DFT results

## TaMoSe3Te in P3m1, no. 156, neutral interstitial Cu (Cu_i), cell size N_atoms = 24
rev-vdW-DF2 results
density of states within about 0.4 eV of the Fermi energy: 0.433 states/eV per atom

## GeSiO4 in Cmmm, no. 65, (010) facet, 9.2-Å-thick slab
GGA-PBEsol results
electron affinity: 5.48 eV

## ScCdInO4 in R3m, no. 160, (11-20) facet, 8.5-Å-thick slab
r2SCAN+D3(BJ) results
electron affinity: 3.62 eV

## Mo4S3Se5 in Pm, no. 6
HSE06@PBE results
calculated band-gap energy: 1.27 eV

## Cd3InGaSnO8 in Cm, no. 8
LDA results
volumetric mass density: 6.938 g/cc
mean nearest-neighbor separation: 2.039 angstrom
unit-cell parameter a: 18.10 angstrom
b: 3.358 angstrom
lattice parameter c: 6.094 angstrom
conventional unit-cell parameter β: 96.78 deg

## Bi3SbTe6 in Pm, sheet, 2 layers
PBE+D3(BJ) results
cleavage energy E_cl: 0.45 J/m²

## La3Pt2 in R-3, no. 148
r²SCAN results
unit-cell parameter a: 9.136 angstrom
lattice parameter c: 17.38 angstrom
volumetric mass density: 9.597 g/cc
mean nearest-neighbor separation: 3.002 angstrom
avg. distance from Pt to its 9 NNs: 3.145 angstrom

## TiSnS2Se2 in P3m1, Cl substituting for S (next to 3 Sn), 1 in 8
rev-vdW-DF2 results
remark: doubtful
net spin magnetic moment per cell: 0.328 μ_B
largest single-site spin moment (m_max): 0.074 μ_B

## WMoS4 in P-6m2, Bi substituting for Mo, 1 in 4
HSE results
largest single-site spin moment (m_max): 0.280 μ_B

## CdCl2-type NiCl2 in R-3m, no. 166, 2D sheet, 2L
rev-vdW-DF2 results
ionization potential (IP): 6.64 eV

## Cs2KRbS6 in Cm, no. 8
r²SCAN results
volume: 31.9 Å³/atom

## Zr2CS MAX phase, Si atom occupying a C lattice site (Si_C), 1 out of 8
GGA-PBEsol results
unit-cell parameter a: 3.431 angstrom
lattice parameter c: 12.15 angstrom
doped-site bond distance d_avg, averaged over the 6 nearest neighbours: 2.491 angstrom
atomic volume change ΔΩ/Ω_0: 2.965 %

## InGaSc2O6 in Cm, no. 8
GGA-PBEsol results
formation enthalpy: -2.66 eV per atom

## Sn4S5Se3 in Cm, no. 8, neutral missing S atom (v_S) (site 1 of 4), 24-site supercell, all Δμ = 0 relative to the elemental phases
MACE-MPA-0+D3(BJ) (machine-learned potential) results
formation energy E_f: 1.83 eV

## SnGeSe2 in Cmc21, (110) surface, 4.2 Å film
GGA-PBE results
surface energy σ: 0.13 J/m²

## Sr2HfZrO6 in I4/m, no. 87, Y atom occupying a Sr lattice site (Y_Sr), 1 out of 6
GGA-PBEsol results
unit-cell parameter a: 5.695 angstrom
lattice parameter c: 8.290 angstrom
doped-site bond distance d_avg, averaged over the 8 nearest neighbours: 2.599 angstrom
atomic volume change ΔΩ/Ω_0: -1.073 %